When a 2D sheet of SbAsTe3 in No. 12 (1-layer) is calculated with rVV10, the calculated bandgap is 0.60 eV. When the (110) facet of Zr2Ni2GeSb in No. 122 (d_slab = 8.4 Å) is calculated with hybrid DFT (HSE06), the calculated bandgap is 0.00 eV. When Li2Bi2SeS in Pm is calculated with hybrid DFT (HSE06), the calculated bandgap is 0.00 eV. We ran rev-vdW-DF2 on a 2D sheet of Ge6SnTe8 in No. 148 (2L) (remark: doubtful: the gap is so narrow that the bands may be crossed or inverted) and found that its calculated bandgap is 0.09 eV. We ran MS1 on Hf4Zr2GaBi2 in No. 38 (remark: doubtful: the cell isn't fully relaxed) and found that its calculated bandgap is 0.00 eV. When the (100) facet of CaMgZn2Al in No. 119 (d_slab = 10.5 Å) is calculated with DFT (r2SCAN), the calculated bandgap is 0.00 eV. When AgInS2O8 in No. 12 is calculated with PBEsol+D3, the calculated bandgap is 2.19 eV. We ran r2SCAN+D3(BJ)-ATM on the (101) facet of Ca3Ga2O6 in No. 139 (d_slab = 3.7 Å) and found that its calculated bandgap is 2.74 eV. We ran M06-2X on FeSbSe in No. 14 and found that its calculated bandgap is 2.58 eV. When Ba3PbV2O8 in No. 38 is calculated with DFT (r2SCAN) (remark: doubtful: the cells may differ in a second way, such as a distortion that only some of them made, so their differences needn't come from the stated change), the calculated bandgap is 0.30 eV. We ran hybrid DFT (HSE06) on the (100) facet of Pt2Al in No. 62 (d_slab = 8.1 Å) and found that its calculated bandgap is 0.00 eV. When TaPt3 in Pmmn is calculated with DFT (r2SCAN), the calculated bandgap is 0.00 eV. When ScTi3In3 in P63/m is calculated with SG4, the calculated bandgap is 0.00 eV. We ran hybrid DFT (HSE06) on the (010) facet of HgZn4SeTe4 in No. 8 (d_slab = 4.3 Å) and found that its calculated bandgap is 2.92 eV. We ran rev-vdW-DF2 on NbTi2C3 in No. 164 and found that its calculated bandgap is 0.00 eV. When the (11-20) facet of Mo2Ru3Ni in No. 156 (d_slab = 8.1 Å) is calculated with HSE12s, the calculated bandgap is 0.00 eV. When Hf2NiCu3Al2 in No. 156 is calculated with DFT (PBEsol), the calculated bandgap is 0.00 eV. We ran DFT (r2SCAN) on the (001) facet of ZnVO3 in No. 62 (d_slab = 10.1 Å) and found that its calculated bandgap is 0.00 eV. We ran DFT (LDA) on RuP in C2/m and found that its calculated bandgap is 0.00 eV. We ran hybrid DFT (HSE06) on Sr8ZnAg in Cmmm and found that its calculated bandgap is 0.00 eV. We ran hybrid DFT (HSE06) on the (110) facet of Zr8N2O3 in No. 12 (d_slab = 11.0 Å) and found that its calculated bandgap is 0.00 eV. We ran sX-LDA on the (100) facet of ordered In0.4Al0.6Sb in No. 44 (d_slab = 8.9 Å) and found that its calculated bandgap is 1.15 eV. In experiments on bulk Zn2SiO4 (willemite, R-3), the band gap is 5.4 eV. When the (101) facet of Zn2SiO4 in No. 121 (d_slab = 12.1 Å) is calculated with DFT (r2SCAN), the calculated bandgap is 3.39 eV. We ran DFT (PBEsol) on BaPtS6 in No. 2 and found that its calculated bandgap is 1.21 eV.